HfZrO₄ (HZO) (No. 7), substitutional W impurity at the Hf site paired with a substitutional N impurity at the O site (W_{Hf}–N_{O}), polar o-phase, alternating Hf/Zr (001) layers, q = 0, 3-coordinate O site, defect point group C1
functional: RPBE at r2SCAN's lattice
bond length N-W (at the defect): 1.791 Å